crystal  symmetry  method  bulk modulus B_0 [GPa]
La8Ir24ZnGa15  Cmm2  DFT-r2SCAN  183